Calculated properties

Formula & Symmetry & Functional & Electron band mass [m_0] \\
\hline
CaBiO2Cl & Cmcm & MVS & 0.73 \\